DFT results

1. amorphous InGaZnO4 of low density (4.75 g/cm³), O atom (bonded to 3 In and 1 Zn; 3.66 Å from the defect) at an O vacancy holding two H (charge +2; as one H on metal and a hydroxyl; the missing O was bonded to 1 In, 1 Ga and 1 Zn; nearest metals Ga at 1.8 Å, In at 2.1 Å, Zn at 2.6 Å, Ga at 3.1 Å and Zn at 3.8 Å): r2SCAN meta-GGA (remark: not checked against measurements; a learned potential made the glass; without the cell's charged background, about 0.2 eV higher per unit of positive charge; with the core hole its sign may differ) initial-state O 1s core-level shift (CLS) from the mean O binding energy in the defect-free film 0.14 eV, initial-state O 1s core-level shift (CLS) from the same atom's binding energy in the pristine structure 0.14 eV